DFT results

| Crystal | Symmetry | Case | Method | Remark | Result |
|---|---|---|---|---|---|
| reaction Ru(cod)(CO)3(g) + 19 O3(g) → Ru(s) + 11 CO2(g) + 6 H2(g) + 19 O2(g) | - | cod: 1,5-cyclooctadiene | rev-vdW-DF2 | this method missed its lab check, putting depositions too far uphill | ΔE<sub>elec</sub> of reaction -63.08 eV; reaction free energy at 200 °C with each gas at 1 bar -74.20 eV; reaction free energy at 300 °C with each gas at 1 bar -76.36 eV; reaction free energy at 400 °C with each gas at 1 bar -78.49 eV |
| amorphous-phase InGaZnO<sub>4</sub> | - | Zn atom (neighbours O at 1.94, 1.96 and 2.07 Å; H at 1.62 Å; nearest metal Ga at 2.85 Å; 1.62 Å from the defect) at interstitial H (charge -1; as H on metal; nearest metals Zn at 1.6 Å, Ga at 1.8 Å, Ga at 2.7 Å, In at 3.1 Å and Ga at 3.3 Å) | LAK ΔSCF on r2SCAN geometries | not checked against measurements; a learned potential made the glass; usually not the lowest form at this charge; without the cell's charged background, about 0.2 eV higher per unit of positive charge | core-electron binding energy shift ΔCEBE of Zn 2p from the Zn mean in the defect-free film 0.18 eV |
| zinc-blende AlP | No. 216 | Ru interstitial, atoms exchanged with reservoirs of the pure elements | r2SCAN with HSE06 band edges | a lower state may be missing; not checked against measurements | formation energy ΔE<sub>f</sub> with the Fermi level at the center of the bandgap 2.02 eV; energetically most favorable charge state, Fermi level halfway between VBM and CBM 1 e |
| gas-phase reaction ZnEt2 + H2S → ZnEt(SH) + C2H6 | - | - | transition-state theory on ωB97M(2)//PBE0-D3(BJ) | not checked against measurements; the barrier from the reactants' complex may be much higher | log10 of the effective first-order rate constant in s⁻¹ for 100 Pa of coreactant at 200 °C -6.1; log10 of the effective first-order rate constant in s⁻¹ for 100 Pa of coreactant at 300 °C -4.6; log10 of the effective first-order rate constant in s⁻¹ for 100 Pa of coreactant at 400 °C -3.5 |
| GaSb | No. 216 | In substituting for Ga at an intrinsic stacking fault (ISF) on (111), charge state 0 | r2SCAN | - | indium Bader net charge at the nearest site to the fault plane 0.50 e; distance between indium and its closest atom, for In on the site nearest the fault plane 2.794 Å; Bader charge on In in the bulk-like region far from the fault 0.50 e; distance between In and its closest neighboring atom, far from the fault 2.788 Å; relaxation volume far from the fault 12.0 Å^3 |
| thermal ALD of Al3Ta on Al-terminated Al3Ta(110) from TaCp(CO)4, then Al(N(CH3)2)3, then H2 | - | doses: 10 Pa for 2 s then 100 Pa for 10 s then 100 Pa for 10 s, with 5 s purges | a mean-field microkinetic model on optB88-vdW//rev-vdW-DF2 (worse than guessing on published processes) | this model missed its lab check; the model has no sink for the precursor's carbon, so any that stays limits growth; no growth of Al3Ta, with solid C favoured; that may be false, as this functional puts deposition too far uphill | net growth per cycle (GPC) of Al at 100 °C 0.00 atoms/nm²; net growth per cycle (GPC) of Ta at 100 °C 0.00 atoms/nm² |
| 4H-SiC | P63mc | Li on Si's site, 4H polytype, quasi-cubic (k) Si site, neutral, 3 unpaired electrons, 1e20 defects/cm³, averaged over directions | HSE06 (partly with r2SCAN force constants) + T-matrix and Boltzmann transport | the same calculation in r2SCAN missed its lab check; leaves out scattering by the defect's spin or reorientation; the change in the bonds probably reaches beyond the atoms calculated; from a small supercell, whose images affect the defect strongly | lattice thermal conductivity reduction at 300 K 59 %; excess thermal resistivity at 300 K 3.1 m K/kW |
| bare W(110) | - | F atom (bonded to 3 W of the surface; one of 2 alike) of reacted SF6 (split into FS (on W) and 5 × F (on W)), coverage 0.88 per nm² | r2SCAN on r2SCAN+rVV10 geometries | other products may be lower | F Bader charge (ground state) -0.74 e; net Bader charge of the core-ionized fluorine atom, core-hole charge included -0.09 e; Bader electrons gained by the adsorbate upon core-hole creation (overestimates the charge transfer) 0.41; max–min spread in initial-state F 1s chemical shifts among like atoms 0.21 eV |
| pristine monoclinic ZrO<sub>2</sub>(-111) | - | reaction Zr(CF3COO)* + CF3COOH(g) → Zr(CF3COO)2* + H* (on O) at a top Zr atom (originally bonded to 6 O), 1.33 nm² supercell | rev-vdW-DF2//r2SCAN+rVV10 | not checked against measurements; a state may be metastable | ΔE<sub>rxn</sub> for the ligand-uptake step -1.85 eV |
| an isolated pair of neutral S and Ca atoms | - | lowest electronic state found, spin-unrestricted | scalar-relativistic r2SCAN | - | N<sub>α</sub> − N<sub>β</sub> at R = 0.15 Å 2; N<sub>α</sub> − N<sub>β</sub> at R = 0.2 Å 2; N<sub>α</sub> − N<sub>β</sub> at R = 0.25 Å 2; N<sub>α</sub> − N<sub>β</sub> at R = 0.3 Å 2; N<sub>α</sub> − N<sub>β</sub> at R = 0.35 Å 2; N<sub>α</sub> − N<sub>β</sub> at R = 0.4 Å 2 |
| Si(100)-(2×1) slab fully H-capped at the dimers, one H per dimer atom | - | etch step (*Si)SiI3 + I(g) → *Si• + SiI4(g) (I• breaking the last Si-Si back bond; once the site has reacted with 2 HI), 1.18 nm² supercell | RPBE//r2SCAN+rVV10 | not checked against measurements; its electronic state is in doubt; other bonds change too; without the halogen atom's spin-orbit coupling | reaction energy with products still adsorbed, relative to the separated reactants -1.90 eV |
| amorphous In-Ga-Zn-O (In:Ga:Zn = 3:1:2) | - | O vacancy (charge +1; the missing O was bonded to 3 In; nearest metals In at 2.1 Å, In at 2.3 Å, In at 3.0 Å, Zn at 3.4 Å and Zn at 3.4 Å) | LAK on r2SCAN geometries | not checked against measurements; a learned potential made the glass; it may ionize in a larger cell; this form is never the stable one in HSE06 | square root of the second central moment of the full EPR spectrum due to In, Ga and H hyperfine interactions 451.2 mT; second-moment width √M<sub>2</sub> of the full In, Ga and H ESR hyperfine envelope omitting the nucleus with the largest share of M<sub>2</sub> 42.6 mT; PR_spin (fraction of cell, ≈170 atoms) 0.036 |
| gas-phase ion-pair formation e⁻ + AlMe(OtBu) → AlMe⁺ + OtBu⁻ + e⁻ | - | - | r2SCAN-D4//ωB97X-D3(BJ) | not checked against measurements | 0 K thermochemical threshold energy 9.43 eV |
| aqueous [RuO(H2O)5]²⁺ | - | octahedral, triplet | ωB97M-V/SMD//B3LYP-D4 with no outer waters | - | Ru–O(oxo) Wiberg bond order 1.69; minimum Ru–water Wiberg bond order 0.20; largest Ru–O(water) Wiberg bond index 0.34 |
| NO_ads → N_ads + O_ads on CoSi<sub>2</sub>(111), Si-terminated | - | - | harmonic transition-state theory on r2SCAN+rVV10//rev-vdW-DF2 | the same calculation in rev-vdW-DF2 missed its lab check on barriers | decadic logarithm of the forward rate coefficient in s⁻¹ at 200 °C 8.6; decadic logarithm of the forward rate coefficient in s⁻¹ at 300 °C 9.4; decadic logarithm of the forward rate coefficient in s⁻¹ at 400 °C 10.0 |
| Al3Ti | I4/mmm | (213) surface, outer planes as cut: Al/Al/Ti/Al at depths of 0.0/0.4/0.7/1.1 Å, axes: 3.8 × 3.8 × 8.6 Å | optB88-vdW//rev-vdW-DF2 | not checked against measurements | E<sub>vac</sub> − E<sub>F</sub> 4.16 eV |
| a-Al<sub>2</sub>O<sub>3</sub> slab with 7.2 surface OH per nm² | - | dicarbonyl(methylcyclopentadienyl)(nitrosyl)molybdenum adsorbed on a full inhibitor layer of acetic acid (bound by AcOH + OH* → C2H3O2* + H2O; 5.4 per nm²), less one molecule per cell,, supercell area 1.11 nm², p<sub>gas</sub> = 10 Pa | transition-state theory on optB88-vdW//r2SCAN+rVV10 | not checked against measurements; one patch of a glass that a learned potential made; the reference layer relaxed to a lower form; the slab has a lower form; with estimated vibrations | log10 of the equilibrium site occupancy (fraction of sites) by the intact molecule at 250 °C, neglecting reactions -3.8 |
| a shorted capacitor of tetragonal (P4mm) KNbO3 (001) between Al(001) electrodes | - | 17 cation planes thick, ending in KO, fcc Al strained to fit the film, abrupt single-domain model | PBEsol with a finer k-mesh on r2SCAN+rVV10 geometries | the same calculation in r2SCAN+rVV10 missed its lab check; an electrode reconstructed; sensitive to the k-mesh; carriers spilled into the film in r2SCAN+rVV10, so barriers and fields reflect a pinned band edge, not the interface; includes any change in the interface's bonding | electron barrier change ΔΦ<sub>n</sub> upon polarization switching (away from the electrode minus toward it) 0.32 eV |
| the gas-phase dissociation Zr(iPr)Cl3⁻ → Zr(iPr)Cl2⁻ (rearranged) + Cl | - | - | ωB97M-V//ωB97X-D3(BJ) | not checked against measurements; a ground state's spin is unsure; spin-contaminated | ΔE of dissociation at 0 K 5.37 eV |
| gas-phase dissociative ionization e⁻ + Mo(PhEt)(CO)3 → Mo(CO)3⁺ + PhEt + 2 e⁻ | - | PhEt: ethylbenzene | r2SCAN-D4//ωB97X-D3(BJ) | not checked against measurements | 0 K thermochemical threshold energy 10.83 eV |
| Rh | No. 225 | palladium replacing rhodium at the pure edge (1/2)⟨110⟩ dislocation, dislocation with b = 1/2⟨110⟩ lying along ⟨112⟩ in the (111) slip plane, defect–image distance 9.3 Å along the line | PBEsol | - | shortest interatomic distance to Pd at the core 2.61 Å; Löwdin atomic charge of Pd at the dislocation core 0.22 e; lowest-energy site to core center distance 4.4 Å; excess Voronoi cell volume at its preferred segregation site in the solute-free core 7.6 % |
| AlN | - | P<sub>i</sub> diffusion, path: the lowest for long-range travel, charge -1 | r2SCAN | not checked against measurements | lowest principal value of the elastic dipole difference, saddle point minus orientation-averaged ground state (positive = expansive) -5.4 eV; middle eigenvalue of ΔP = P<sub>saddle</sub> − ⟨P<sub>ground</sub> state⟩, with ⟨ ⟩ the average over orientations (positive for lattice expansion) -4.8 eV; ΔP<sub>max</sub>, largest principal elastic dipole of the transition state after subtracting the orientation-averaged ground-state dipole (positive for dilatation of the crystal) 13.0 eV |
| organosilicate glass (SiCOH) with two methyl groups to three Si (modelled as Si27C18O45H54) | - | one triplet O2 molecule | transition-state theory on r2SCAN on r2SCAN+rVV10 geometries | not checked against measurements; the glass is a bond-switching model; the search can miss sites where the gas takes an electron or reacts; uncertain by an order of magnitude or more; a real film may be far more permeable; in some cells what the saddle joins is unconfirmed, or the top is approximate, as no saddle converged, or the gas only turns or shifts at the saddle | log₁₀[P/(mol m⁻¹ s⁻¹ Pa⁻¹)] for the dilute gas at 25 °C, 5-cell median -19.5; log₁₀[P/(mol m⁻¹ s⁻¹ Pa⁻¹)] for the dilute gas at 200 °C, 5-cell median -17.5; log₁₀[P/(mol m⁻¹ s⁻¹ Pa⁻¹)] for the dilute gas at 400 °C, 5-cell median -16.5 |
| SiO<sub>2</sub>/Si<sub>3</sub>N<sub>4</sub> stack | - | Si atom (bonded to 1 O at 1.57 Å and 3 N at 1.67 to 1.89 Å; 2.5 Å from the defect's centre; 0.4 Å into the amorphous Si3N4 from the interface) at an O vacancy (charge +2; 1.4 Å into the amorphous SiO2 from the interface) in a stack | PBEsol ΔSCF on HSE06 geometries | atoms' shifts narrowly missed their lab check; one small model of the interface; the frozen core made Si's shifts 12% too large in test molecules | silicon 2p binding energy minus its average over the interior of the amorphous Si<sub>3</sub>N<sub>4</sub> lacking the defect 1.80 eV; initial-state component of the Si 2p binding-energy shift, referenced to the average peak position inside the pristine a-Si<sub>3</sub>N<sub>4</sub> 1.55 eV; final-state contribution to the Si 2p core-level shift relative to the mean line inside defect-free amorphous Si<sub>3</sub>N<sub>4</sub> 0.25 eV |